Relaxed structures from a DFT study of the reaction Si-Si + HBr → Si-Br + H-Si of one molecule with one Si-Si bond in amorphous SiOₓ with x = 1.75 (modelled as Si40O70)

They can include metastable forms, forms that only their symmetry keeps from distorting, and reference structures, such as a clean host or a free molecule. Many lattices were held, and may come from another functional. Learned potentials proposed many of the starting structures, and made any amorphous part.

A cell of the film with the gas or its products, at a minimum along the reaction's path (1 Br, 1 H, 70 O and 40 Si atoms), relaxed in r2SCAN+rVV10:
112
Lattice="11.7661 0.1182 -0.249 0.117 11.8672 0.2287 -0.248 0.2287 11.9931" pbc="T T T"
O 2.623 5.622 0.198
O 10.798 8.384 0.204
O 5.681 10.997 0.357
O 3.274 0.475 0.58
Si 9.366 7.863 0.761
O 8.149 1.394 0.999
O 0.121 5.377 1.043
O 4.818 8.186 1.049
O 4.749 4.272 1.124
Si 4.78 11.802 1.449
O 8.626 9.029 1.595
O 9.654 6.55 1.674
O 5.648 1.086 1.82
Si 11.053 5.825 2.139
Si 7.221 0.846 2.228
O 6.008 6.329 2.345
Si 5.556 4.784 2.405
O 6.879 3.896 2.609
Si 5.295 7.781 2.551
O 4.396 10.84 2.686
O 7.603 11.141 2.726
Br 1.815 2.824 2.753
O 10.772 4.392 2.851
Si 7.869 9.561 2.924
O 6.465 8.772 3.112
H 2.996 2.581 3.519
O 1.988 7.219 3.481
O 11.417 8.794 3.493
O 7.526 1.627 3.612
O 4.583 4.617 3.69
Si 0.389 7.193 3.827
O 10.371 1.915 3.918
Si 7.421 3.203 3.969
Si 3.425 7.768 4.032
Si 10.354 3.531 4.159
O 8.859 9.29 4.182
Si 3.962 10.706 4.225
O 8.792 3.872 4.425
O 3.138 9.333 4.38
Si 10.418 9.571 4.54
O 10.642 11.168 4.457
O 3 11.915 4.692
Si 10.761 0.719 4.946
O 6.44 3.521 5.214
Si 4.928 4.104 5.197
O 5.258 10.612 5.202
O 3.989 2.796 5.412
O 0.182 6.761 5.403
O 3.859 7.014 5.405
O 0.557 0.879 5.451
Si 2.056 0.467 5.813
O 10.788 9.033 6.037
Si 11.18 4.103 6.242
O 9.973 0.76 6.389
O 0.959 4.449 6.513
Si 4.341 5.936 6.519
Si 0.193 7.825 6.639
O 1.661 8.515 6.569
O 6.575 8.874 6.74
Si 5.491 10.08 6.718
Si 3.233 2.206 6.752
O 10.138 5.215 6.797
O 2.071 11.081 7.051
O 7.994 6.601 7.183
O 11.115 2.868 7.311
O 4.099 9.482 7.336
Si 2.183 4.128 7.522
O 3.13 5.455 7.489
O 5.423 6.621 7.497
Si 2.482 9.584 7.456
Si 6.751 7.527 7.636
O 6.029 11.353 7.556
O 4.316 1.579 7.797
Si 10.147 1.649 7.77
Si 9.006 5.551 7.896
O 6.895 1.876 8.034
O -0.031 7.201 8.101
Si 5.674 0.825 8.206
O 8.233 4.202 8.392
Si 8.197 2.593 8.705
O 1.937 9.33 8.943
O 10.918 0.87 8.978
O 1.603 3.912 9.006
O 9.72 6.29 9.161
O 6.989 7.958 9.162
Si 11.126 7.099 9.349
O 5.54 0.356 9.744
O 2.277 1.701 10.272
O 8.095 2.372 10.336
O 10.867 10.406 10.271
Si 2.12 3.291 10.391
O 0.361 6.047 10.476
Si 2.384 9.432 10.48
O 3.712 8.561 10.613
Si 11.015 11.975 10.642
Si 6.943 8.486 10.684
O 7.152 10.105 10.675
O 3.556 3.972 10.753
Si 11.307 8.937 10.791
O 2.745 10.967 10.803
Si 6.519 11.521 11.159
Si 2.089 0.443 11.268
O 9.642 0.535 11.331
O 4.802 6.309 11.301
Si 8.141 1.153 11.442
O 1.15 8.893 11.384
O 0.489 0.279 11.517
O 1.021 3.736 11.508
O 8.157 7.76 11.492
Si 4.881 7.922 11.516
Si 3.805 5.159 11.825
Si 0.874 5.333 11.83

A cell of the film with the gas or its products, at a minimum along the reaction's path (1 Br, 1 H, 70 O and 40 Si atoms), relaxed in r2SCAN+rVV10:
112
Lattice="11.7661 0.1182 -0.249 0.117 11.8672 0.2287 -0.248 0.2287 11.9931" pbc="T T T"
O 2.758 5.559 0.188
O 10.794 8.47 0.175
O 5.67 11.01 0.378
O 3.227 0.445 0.647
Si 9.356 7.939 0.697
O 0.204 5.512 0.902
O 8.162 1.395 0.977
O 4.831 8.137 0.996
O 4.951 4.269 1.152
O 8.585 9.07 1.549
Si 4.771 11.806 1.477
O 9.658 6.607 1.559
O 5.65 1.094 1.832
Si 11.023 5.798 1.956
Si 7.233 0.876 2.224
O 10.515 4.296 2.336
Si 5.76 4.785 2.433
O 6.07 6.364 2.388
Si 5.293 7.788 2.517
O 7.177 4.038 2.619
O 4.418 10.807 2.689
O 7.619 11.175 2.75
Si 7.847 9.583 2.897
O 6.428 8.823 3.079
O 1.966 7.194 3.409
O 11.366 8.678 3.456
O 7.578 1.688 3.578
Br 1.309 3.325 3.645
Si 10.674 3.305 3.606
O 10.534 1.685 3.651
O 4.806 4.478 3.7
Si 0.374 7.088 3.781
Si 7.719 3.267 3.945
Si 3.406 7.732 3.971
O 8.834 9.256 4.145
Si 3.906 10.696 4.203
O 9.218 3.668 4.334
O 3.14 9.29 4.368
Si 10.398 9.47 4.517
O 10.683 11.057 4.507
O 2.871 11.89 4.545
Si 10.776 0.654 4.891
H 11.242 3.698 5.126
O 6.807 3.698 5.22
Si 5.215 4.067 5.221
O 5.157 10.697 5.242
O 3.849 6.921 5.309
O 0.238 6.697 5.376
O 4.421 2.693 5.541
O 0.522 0.829 5.592
Si 2.081 0.489 5.73
O 10.749 8.909 6.006
O 9.888 0.899 6.258
Si 4.455 5.919 6.433
Si 11.234 4.16 6.538
Si 3.318 2.215 6.647
Si 0.215 7.775 6.607
O 1.645 8.542 6.563
O 6.619 8.972 6.684
Si 5.464 10.119 6.724
O 0.934 4.635 6.84
O 10.035 5.177 6.754
O 2.244 11.105 6.986
O 8.055 6.69 7.205
O 4.129 9.399 7.346
O 5.489 6.699 7.383
Si 2.514 9.591 7.435
O 11.101 2.87 7.471
Si 2.315 4.134 7.524
O 3.292 5.424 7.454
Si 6.787 7.622 7.578
O 5.96 11.384 7.6
Si 10.049 1.641 7.726
O 4.164 1.542 7.882
Si 8.968 5.565 7.918
O 6.765 1.944 8.05
O -0.016 7.161 8.071
Si 5.57 0.856 8.246
O 8.161 4.233 8.398
Si 8.11 2.613 8.682
O 10.787 0.781 8.893
O 1.948 9.404 8.928
O 1.886 3.816 9.032
O 6.972 8.046 9.108
O 9.795 6.2 9.169
Si 11.198 7.032 9.334
O 5.482 0.406 9.789
O 10.88 10.345 10.173
O 2.344 1.615 10.318
O 8.099 2.359 10.309
Si 2.281 3.205 10.448
O 0.518 5.988 10.37
Si 2.403 9.385 10.468
O 3.692 8.447 10.555
Si 6.927 8.538 10.636
O 7.11 10.155 10.644
Si 10.979 11.912 10.568
Si 11.322 8.9 10.756
O 3.721 3.837 10.867
O 2.8 10.88 10.909
Si 6.484 11.555 11.17
Si 2.09 0.37 11.304
O 9.62 0.472 11.284
O 4.904 6.258 11.265
Si 8.138 1.141 11.421
O 8.175 7.836 11.409
O 1.159 8.839 11.352
O 1.142 3.71 11.507
Si 4.897 7.877 11.464
O 0.586 12.089 11.651
Si 1.003 5.321 11.768
Si 3.956 5.095 11.857

A cell of the film after the reaction (1 Br, 1 H, 70 O and 40 Si atoms), relaxed in r2SCAN+rVV10:
112
Lattice="11.7661 0.1182 -0.249 0.117 11.8672 0.2287 -0.248 0.2287 11.9931" pbc="T T T"
O 2.783 5.544 0.162
O 10.812 8.475 0.179
O 5.652 11.021 0.35
O 3.236 0.526 0.521
Si 9.379 7.91 0.683
O 8.154 1.469 0.89
O 0.256 5.423 0.927
O 4.987 7.83 0.942
O 5.2 4.7 1.189
Si 4.755 11.871 1.414
O 9.687 6.55 1.51
O 8.594 9.036 1.528
O 5.668 1.125 1.783
Si 11.028 5.716 1.945
Si 7.262 0.936 2.156
O 10.526 4.186 2.297
Si 5.309 7.845 2.528
Si 5.902 4.94 2.587
O 4.318 10.918 2.633
O 7.331 4.205 2.745
O 7.715 11.244 2.669
Si 7.839 9.639 2.829
O 6.165 6.501 2.867
O 6.349 9.028 2.939
O 1.943 7.179 3.413
O 11.281 8.558 3.409
O 7.616 1.763 3.504
O 10.524 1.648 3.603
Si 10.618 3.263 3.621
O 4.867 4.347 3.679
Si 0.353 7.013 3.8
Si 3.37 7.829 3.888
Si 7.776 3.298 4.019
O 8.756 9.228 4.107
Si 3.864 10.754 4.161
O 3.03 9.375 4.281
O 10.633 10.985 4.309
O 2.793 0.113 4.372
Br 0.966 3.601 4.422
Si 10.335 9.407 4.444
O 9.292 3.65 4.487
Si 10.719 0.537 4.796
Si 5.225 4.043 5.238
O 3.986 7.051 5.178
O 5.143 10.646 5.158
O 6.814 3.629 5.285
O 0.256 6.671 5.407
O 0.464 0.609 5.525
O 4.34 2.742 5.606
Si 2.035 0.488 5.773
O 10.708 8.902 5.947
O 9.76 0.661 6.136
Si 4.484 5.997 6.306
O 1.598 8.583 6.532
Si 0.179 7.787 6.597
O 6.619 8.966 6.622
Si 3.244 2.247 6.721
Si 5.446 10.094 6.652
O 10.059 5.052 6.934
O 11.071 2.611 6.991
O 2.301 11.124 7.045
O 3.181 5.558 7.147
O 8.039 6.659 7.12
O 0.856 4.589 7.325
O 4.122 9.356 7.276
O 5.474 6.715 7.358
Si 2.515 9.578 7.415
Si 9.966 1.533 7.528
Si 11.226 4.114 7.549
Si 6.797 7.62 7.516
O 5.921 11.374 7.521
Si 2.394 4.238 7.626
O 4.122 1.502 7.886
Si 8.915 5.58 7.948
O 6.714 1.939 7.98
O -0.077 7.227 8.081
Si 5.545 0.828 8.196
O 8.076 4.255 8.431
Si 8.072 2.614 8.586
O 10.68 0.767 8.788
O 1.974 9.334 8.908
H 11.106 4.042 9.017
O 7.053 8.056 9.036
O 2.553 4.134 9.221
O 9.693 6.321 9.19
Si 11.138 7.093 9.344
O 5.502 0.355 9.734
O 2.354 1.682 10.183
O 8.096 2.311 10.203
O 10.89 10.37 10.16
O 0.463 6.035 10.38
Si 2.414 9.41 10.449
Si 2.468 3.237 10.538
Si 10.957 11.953 10.486
O 3.733 8.533 10.6
Si 6.967 8.493 10.581
O 7.104 10.113 10.656
Si 11.333 8.936 10.761
O 2.778 10.937 10.803
O 4.81 6.188 10.973
Si 6.484 11.528 11.143
Si 2.089 0.437 11.181
O 9.626 0.492 11.246
O 0.466 0.32 11.29
O 3.833 3.622 11.328
Si 4.938 7.777 11.346
Si 8.135 1.143 11.358
O 1.17 3.725 11.406
O 8.201 7.808 11.389
O 1.174 8.883 11.351
Si 1.021 5.324 11.727
Si 4.022 5.124 11.905

A cell of the film with the gas or its products, at a minimum along the reaction's path (1 Br, 1 H, 70 O and 40 Si atoms), relaxed in r2SCAN+rVV10:
112
Lattice="11.7661 0.1182 -0.249 0.117 11.8672 0.2287 -0.248 0.2287 11.9931" pbc="T T T"
O 2.634 5.7 0.078
O 10.857 8.333 0.202
O 5.709 11.048 0.354
O 3.318 0.558 0.628
Si 9.427 7.826 0.775
O 8.178 1.434 0.994
O 0.183 5.397 1.006
O 4.636 4.317 1.138
O 4.846 8.211 1.06
Si 4.822 11.836 1.463
O 8.724 9.018 1.608
O 9.722 6.515 1.697
O 5.691 1.098 1.858
Si 11.158 5.834 2.126
Si 7.271 0.874 2.232
Si 5.49 4.785 2.405
O 5.984 6.323 2.37
O 6.808 3.873 2.526
Si 5.344 7.811 2.559
O 4.43 10.827 2.661
O 7.672 11.163 2.704
O 11.029 4.399 2.879
Si 7.95 9.584 2.91
O 6.557 8.771 3.092
O 2.07 7.231 3.449
O 11.504 8.829 3.434
O 7.583 1.675 3.605
O 4.556 4.596 3.713
Si 0.471 7.224 3.788
O 10.397 1.952 3.875
Si 7.46 3.271 3.878
Si 3.482 7.809 4.033
Si 10.404 3.567 4.122
O 8.848 3.994 4.177
O 8.953 9.373 4.177
Si 3.985 10.721 4.198
O 3.136 9.364 4.378
O 10.789 11.217 4.441
Si 10.533 9.623 4.49
O 3.051 11.954 4.649
Si 10.863 0.79 4.907
O 6.555 3.649 5.164
Si 5 4.118 5.209
O 5.287 10.593 5.162
O 0.654 1.046 5.36
O 0.263 6.786 5.363
O 3.919 7.052 5.401
O 4.175 2.76 5.505
Si 2.11 0.512 5.767
O 10.896 9.059 5.97
Si 11.158 4.125 6.247
O 10.097 0.837 6.354
O 0.947 4.449 6.498
Si 4.361 5.952 6.513
Si 0.258 7.83 6.615
O 1.737 8.491 6.62
Si 5.485 10.121 6.701
Si 3.303 2.204 6.772
O 10.116 5.266 6.753
O 6.543 8.89 6.77
O 1.982 11.09 6.943
H 8.505 10.182 6.957
O 7.953 6.619 7.188
O 11.099 2.944 7.371
O 3.118 5.46 7.435
O 4.09 9.595 7.35
Si 2.189 4.122 7.484
O 5.387 6.648 7.545
Si 2.474 9.65 7.457
O 6.044 11.425 7.47
Si 6.721 7.543 7.677
Si 10.19 1.662 7.784
O 4.302 1.573 7.899
Si 8.998 5.584 7.876
O 6.894 1.923 8.022
O -0.026 7.22 8.071
Si 5.702 0.841 8.205
Br 9.143 10.279 8.229
O 8.268 4.212 8.377
Si 8.216 2.603 8.693
O 10.987 0.907 9
O 1.641 3.897 8.98
O 1.96 9.467 8.966
O 9.704 6.35 9.127
O 6.965 7.958 9.205
Si 11.124 7.134 9.317
O 5.63 0.291 9.715
O 2.361 1.712 10.279
O 8.108 2.39 10.325
Si 2.184 3.303 10.365
O 0.326 6.023 10.418
O 10.975 10.455 10.388
Si 2.433 9.463 10.502
O 3.767 8.59 10.595
O 3.612 4.013 10.706
Si 6.985 8.473 10.734
Si 11.083 12.042 10.683
Si 11.372 8.942 10.808
O 7.224 10.082 10.796
O 2.782 10.979 10.916
Si 6.582 11.52 11.178
Si 2.144 0.493 11.316
O 9.691 0.598 11.344
O 4.855 6.333 11.312
Si 8.178 1.184 11.442
O 1.216 8.854 11.385
O 1.098 3.75 11.496
O 8.197 7.718 11.523
Si 4.917 7.947 11.529
O 0.542 0.378 11.565
Si 3.814 5.204 11.784
Si 0.897 5.353 11.765

A cell of the film with the gas or its products, at a minimum along the reaction's path (1 Br, 1 H, 70 O and 40 Si atoms), relaxed in r2SCAN+rVV10:
112
Lattice="11.7661 0.1182 -0.249 0.117 11.8672 0.2287 -0.248 0.2287 11.9931" pbc="T T T"
O 10.863 8.361 0.208
O 5.702 11.015 0.349
O 3.32 0.548 0.633
Si 9.427 7.841 0.755
O 8.189 1.404 0.987
O 0.186 5.398 0.995
O 4.617 4.319 1.115
O 4.834 8.203 1.064
Si 4.821 11.815 1.459
O 8.699 9.017 1.586
O 9.72 6.525 1.672
O 5.697 1.079 1.84
Si 11.151 5.838 2.108
Si 7.274 0.857 2.224
Si 5.47 4.774 2.387
O 5.977 6.308 2.361
O 6.781 3.853 2.506
Si 5.336 7.794 2.559
O 4.43 10.813 2.661
O 7.666 11.149 2.712
O 11.009 4.406 2.868
Si 7.938 9.568 2.903
O 6.549 8.753 3.094
O 11.518 8.841 3.438
O 2.06 7.216 3.467
O 7.581 1.669 3.591
O 4.533 4.586 3.694
Si 0.459 7.223 3.785
O 10.366 1.965 3.889
Si 7.44 3.263 3.86
Si 3.479 7.792 4.04
Si 10.376 3.583 4.114
O 8.818 4.007 4.156
O 8.958 9.34 4.152
Si 3.986 10.709 4.2
O 3.143 9.348 4.382
O 10.761 11.229 4.409
Si 10.523 9.637 4.462
O 3.034 11.93 4.644
Si 10.846 0.792 4.899
O 6.529 3.63 5.145
Si 4.973 4.098 5.189
O 5.288 10.604 5.165
O 0.641 1.039 5.329
O 0.212 6.801 5.362
O 3.908 7.033 5.406
O 4.143 2.739 5.474
Si 2.087 0.493 5.756
O 10.899 9.11 5.974
Si 11.134 4.128 6.239
O 10.107 0.788 6.361
O 0.922 4.454 6.491
Si 4.345 5.923 6.51
Si 0.246 7.834 6.617
O 1.726 8.477 6.622
Si 3.28 2.19 6.75
Si 5.483 10.115 6.699
O 10.104 5.266 6.766
O 6.489 8.85 6.752
O 1.932 11.074 6.932
O 7.937 6.605 7.185
H 9.96 9.907 7.218
O 11.075 2.927 7.338
O 4.069 9.607 7.334
O 3.098 5.439 7.431
Si 2.166 4.104 7.469
O 5.377 6.599 7.544
Si 2.461 9.648 7.455
O 6.018 11.41 7.497
Si 6.695 7.522 7.666
Si 10.179 1.643 7.776
O 4.285 1.58 7.881
Si 8.978 5.577 7.884
O 6.877 1.915 8.027
O -0.079 7.252 8.071
Si 5.678 0.842 8.206
Br 8.963 10.209 8.224
O 8.26 4.198 8.382
Si 8.207 2.588 8.69
O 10.985 0.909 8.995
O 1.622 3.865 8.964
O 1.958 9.455 8.967
O 9.679 6.349 9.135
O 6.922 7.927 9.201
Si 11.097 7.132 9.328
O 5.592 0.318 9.727
O 2.392 1.709 10.281
O 8.115 2.368 10.321
Si 2.19 3.297 10.351
O 0.305 5.999 10.396
O 11.115 10.462 10.398
Si 2.43 9.447 10.505
O 3.798 8.625 10.585
O 3.612 4.031 10.67
Si 6.982 8.474 10.714
O 7.2 10.092 10.716
Si 11.099 12.044 10.679
Si 11.398 8.933 10.816
O 2.719 10.968 10.938
Si 6.559 11.517 11.163
Si 2.132 0.504 11.327
O 9.674 0.539 11.321
O 4.853 6.345 11.3
Si 8.175 1.155 11.431
O 1.247 8.765 11.381
O 1.109 3.746 11.489
O 8.217 7.742 11.487
Si 4.923 7.957 11.532
O 0.529 0.46 11.581
Si 0.894 5.348 11.747
Si 3.809 5.214 11.758
O 2.38 5.938 12.04

A cell of the film after the reaction (1 Br, 1 H, 70 O and 40 Si atoms), relaxed in r2SCAN+rVV10:
112
Lattice="11.7661 0.1182 -0.249 0.117 11.8672 0.2287 -0.248 0.2287 11.9931" pbc="T T T"
O 10.853 8.283 0.14
O 5.706 10.932 0.272
O 3.278 0.363 0.763
Si 9.462 7.809 0.828
O 0.176 5.386 1
O 8.247 1.211 1.082
O 4.786 8.135 1.08
O 4.355 4.338 1.221
Si 4.856 11.669 1.44
O 8.848 9.054 1.652
O 5.706 0.96 1.809
O 9.78 6.516 1.77
Si 11.222 5.819 2.154
Si 7.257 0.732 2.284
O 5.872 6.193 2.415
O 6.599 3.711 2.457
Si 5.313 4.681 2.455
Si 5.34 7.723 2.558
O 4.655 10.579 2.616
O 7.617 11.039 2.83
O 11.176 4.394 2.938
O 6.654 8.569 3.023
Si 7.989 9.477 2.959
O 11.515 8.774 3.444
O 2.104 7.286 3.46
O 7.512 1.596 3.63
Si 7.41 3.21 3.764
O 8.856 3.871 3.773
O 4.486 4.471 3.834
Si 0.515 7.2 3.81
O 10.607 1.913 3.888
Si 10.398 3.521 4.061
Si 3.52 7.824 4.057
O 8.971 9.252 4.235
Si 4.343 10.578 4.186
O 1.152 0.635 4.334
O 10.767 11.161 4.273
O 3.647 0.125 4.44
O 3.262 9.397 4.433
Si 11.369 0.644 4.527
Si 10.542 9.575 4.489
O 6.679 3.745 5.113
O 5.635 10.258 5.113
Si 5.105 4.122 5.314
Si 2.372 0.451 5.395
O 0.314 6.762 5.39
O 3.915 7.016 5.4
O 4.423 2.738 5.777
O 10.971 9.099 5.988
O 11.479 0.667 6.159
Si 10.833 3.985 6.281
Si 4.303 5.948 6.553
Si 0.304 7.831 6.623
O 1.795 8.459 6.649
O 2.142 11.068 6.599
Si 3.222 2.159 6.714
O 0.634 4.248 6.677
Si 5.603 10.145 6.733
O 9.846 5.134 6.835
O 6.662 8.996 7.126
O 10.467 2.701 7.23
O 7.749 6.572 7.171
O 2.961 5.369 7.292
O 4.171 9.61 7.284
Si 2.559 9.705 7.332
O 5.923 11.618 7.323
Si 10.618 1.109 7.45
Si 2.039 4.025 7.444
Br 8.953 11.686 7.481
O 5.197 6.756 7.641
Si 6.615 7.528 7.809
O 3.976 1.425 7.985
Si 8.778 5.596 7.95
O -0.048 7.189 8.051
Si 5.486 0.883 8.22
O 6.505 2.157 8.227
O 7.948 4.378 8.646
H 8.97 2.113 8.749
O 11.259 0.842 8.914
O 2.044 9.686 8.858
O 1.65 3.737 8.98
Si 7.752 2.819 9.054
O 9.575 6.445 9.081
Si 11.031 7.137 9.269
O 6.973 7.72 9.356
O 5.694 12.01 9.873
Si 2.177 3.25 10.412
O 0.159 5.969 10.38
Si 2.416 9.482 10.41
O 10.791 10.476 10.373
O 2.366 1.668 10.464
O 3.709 8.544 10.568
Si 11.056 12.057 10.616
O 7.592 2.552 10.666
O 3.588 4.002 10.724
Si 11.274 8.964 10.72
O 7.262 10.009 10.708
Si 6.963 8.404 10.813
O 2.767 10.937 10.983
O 9.621 0.848 11.055
Si 6.578 11.433 11.103
O 1.131 8.871 11.184
Si 2.096 0.41 11.43
O 4.826 6.298 11.356
Si 8.073 1.191 11.465
O 1.06 3.752 11.488
Si 4.854 7.923 11.538
O 0.474 0.296 11.604
Si 0.823 5.354 11.708
O 8.133 7.67 11.674
Si 3.724 5.214 11.79
O 2.302 5.992 11.919

A cell of the film with the gas or its products, at a minimum along the reaction's path (1 Br, 1 H, 70 O and 40 Si atoms), relaxed in r2SCAN+rVV10:
112
Lattice="11.7108 -0.0934 -0.024 -0.0935 11.9076 -0.0671 -0.0239 -0.0672 11.7924" pbc="T T T"
O 1.131 8.432 0.01
O 11.214 6.167 0.118
O 8.987 4.847 0.196
O 2.125 5.943 0.224
Si 7.905 6.055 0.208
O 0.169 1.286 0.447
O 4.161 4.298 0.453
Si 8.341 0.318 0.578
Si 5.763 4.066 0.554
O 6.493 5.492 0.736
O 10.579 10.057 0.728
Si 6.332 9.877 0.842
O 6.87 11.416 0.873
O 11.258 3.693 0.967
O 8.415 7.252 1.149
Si 0.311 2.475 1.524
O 4.867 9.779 1.539
O 1.903 2.75 1.673
O 8.939 0.97 1.945
O 5.987 3.215 1.917
Si 7.808 8.474 2.021
Si 10.514 9.872 2.342
O 2.692 8.631 2.607
O 9.065 9.239 2.705
O 0.015 9 2.783
Si 3.901 9.704 2.817
O 11.249 1.921 2.859
Si 2.82 3.072 2.988
O 3.231 11.158 3.055
O 10.59 11.297 3.114
Si 10.031 0.883 3.159
O 6.884 7.846 3.191
Si 5.132 3.546 3.279
O 2.069 4.404 3.54
Si 1.332 8.406 3.493
O 5.16 5.153 3.582
O 1.087 6.835 3.799
O 2.604 1.702 3.863
O 4.828 9.305 4.096
Si 3.308 0.333 4.322
O 5.895 2.822 4.53
Si 5.944 8.168 4.47
O 9.281 1.248 4.555
Si 1.847 5.622 4.565
O 4.841 0.511 4.806
Si 4.878 6.137 4.855
O 1.56 9.206 4.864
O 3.264 6.247 5.085
Si 5.928 1.506 5.507
O 2.296 11.698 5.463
O 6.945 8.743 5.628
Si 8.187 0.903 5.724
O 0.951 5.004 5.771
O 8.133 11.177 5.79
Si 1.955 10.23 6.02
Br 3.313 3.203 6.081
O 5.566 5.459 6.15
Si 7.214 10.066 6.524
O 3.269 9.632 6.768
O 5.755 10.711 6.79
O 0.711 10.387 7.033
O 5.5 1.652 7.112
O 8.577 1.66 7.145
H 3.932 3.897 7.168
Si 0.731 4.614 7.34
O 7.196 3.916 7.474
O 10.867 4.18 7.457
O 0.834 7.814 7.5
Si 6.285 5.238 7.552
Si 4.445 10.3 7.638
O 7.141 6.551 7.934
O 7.914 9.751 7.936
O 1.376 3.322 8.131
Si 0.324 9.242 8.098
Si 8.167 2.826 8.244
Si 1.425 6.547 8.327
O 10.452 9.133 8.274
O 3.89 11.68 8.273
O 3.06 6.603 8.406
Si 4.735 1.198 8.48
O 5.132 5.01 8.68
O 4.922 9.238 8.736
Si 9.946 4.233 8.786
O 9.488 5.795 8.865
Si 8.971 9.007 8.902
O 3.611 2.25 8.973
Si 8.275 6.839 9.066
Si 2.074 2.576 9.381
O 1.147 9.522 9.447
Si 4.085 5.948 9.505
O 5.846 1.061 9.66
O 1.305 1.226 9.829
O 0.863 6.66 9.838
Si 7.004 2.086 10.181
O 10.746 3.991 10.205
O 4.839 7.159 10.278
Si 4.775 8.772 10.265
O 10.878 11.458 10.347
O 8.971 9.676 10.384
O 7.629 6.543 10.515
O 2.095 3.586 10.651
O 3.37 9.293 10.859
Si 1.787 9.561 10.922
Si 0.629 0.33 10.992
O 6.278 3.3 10.997
O 6.025 9.351 11.099
Si 3.027 4.798 11.209
O 7.979 1.393 11.271
Si 9.762 10.746 11.313
Si 0.891 6.8 11.443
O 1.529 11.063 11.471
Si 10.549 4.612 11.709

A cell of the film with the gas or its products, at a minimum along the reaction's path (1 Br, 1 H, 70 O and 40 Si atoms), relaxed in r2SCAN+rVV10:
112
Lattice="11.7108 -0.0934 -0.024 -0.0935 11.9076 -0.0671 -0.0239 -0.0672 11.7924" pbc="T T T"
O 1.173 8.424 0.031
O 11.228 6.179 0.11
O 8.994 4.872 0.204
O 2.133 5.917 0.248
Si 7.889 6.06 0.185
O 0.174 1.309 0.458
O 4.158 4.261 0.457
Si 8.348 0.339 0.572
Si 5.763 4.054 0.568
O 6.488 5.486 0.731
O 10.582 10.052 0.721
Si 6.322 9.928 0.846
O 6.862 11.468 0.874
O 11.274 3.715 0.981
O 8.382 7.292 1.093
Si 0.321 2.493 1.539
O 4.854 9.836 1.542
O 1.913 2.751 1.716
O 8.943 1.006 1.934
O 5.989 3.226 1.945
Si 7.797 8.501 1.996
Si 10.511 9.88 2.336
O 2.696 8.644 2.616
O 9.065 9.238 2.694
O 0.017 9.021 2.788
Si 3.894 9.73 2.822
O 11.252 1.937 2.87
Si 2.821 3.083 3.039
O 3.197 11.17 3.077
O 10.574 11.311 3.099
Si 10.028 0.902 3.152
O 6.871 7.86 3.158
Si 5.134 3.557 3.306
Si 1.332 8.427 3.501
O 2.083 4.432 3.557
O 5.169 5.164 3.617
O 1.067 6.859 3.817
O 2.595 1.725 3.93
O 4.838 9.333 4.09
Si 3.309 0.346 4.342
O 9.282 1.265 4.55
Si 5.958 8.195 4.452
O 5.901 2.833 4.554
Si 1.851 5.653 4.574
O 4.854 0.52 4.781
Si 4.878 6.181 4.862
O 1.564 9.243 4.863
O 3.262 6.326 5.054
Si 5.939 1.5 5.505
O 2.333 11.716 5.517
O 6.981 8.763 5.591
Si 8.197 0.918 5.725
O 0.973 5 5.779
O 8.15 11.195 5.795
Si 1.978 10.234 6.041
H 2.565 2.517 6.187
O 5.505 5.512 6.197
Br 3.548 3.552 6.256
Si 7.238 10.069 6.513
O 3.291 9.612 6.769
O 5.77 10.689 6.789
O 5.481 1.599 7.098
O 8.588 1.686 7.14
O 0.737 10.379 7.058
O 7.175 3.916 7.439
Si 0.763 4.61 7.351
O 10.892 4.206 7.474
O 0.88 7.804 7.52
Si 6.291 5.259 7.563
Si 4.469 10.269 7.646
O 7.213 6.549 7.874
O 7.94 9.744 7.919
O 1.37 3.254 8.08
Si 0.343 9.225 8.112
Si 8.165 2.858 8.229
Si 1.483 6.538 8.344
O 10.469 9.107 8.27
O 3.916 11.64 8.301
O 3.115 6.6 8.42
Si 4.745 1.169 8.486
O 4.946 9.198 8.737
Si 9.958 4.254 8.794
O 5.237 5.072 8.778
O 9.533 5.822 8.896
Si 8.986 9.006 8.9
O 3.606 2.205 8.968
Si 8.293 6.841 9.056
Si 2.078 2.561 9.364
Si 4.125 5.963 9.547
O 1.133 9.519 9.476
O 5.87 1.058 9.652
O 1.303 1.223 9.838
O 0.918 6.654 9.853
Si 7.02 2.094 10.171
O 10.742 3.983 10.218
Si 4.776 8.797 10.284
O 4.81 7.188 10.365
O 8.976 9.689 10.373
O 10.87 11.479 10.357
O 7.6 6.509 10.478
O 2.099 3.601 10.61
O 3.379 9.361 10.851
Si 1.79 9.574 10.941
Si 0.623 0.342 11.007
O 6.288 3.273 11.025
O 6.025 9.399 11.103
O 8.023 1.393 11.234
Si 3.038 4.789 11.212
Si 9.76 10.751 11.315
Si 0.919 6.795 11.458
O 1.509 11.069 11.497
Si 10.556 4.625 11.716
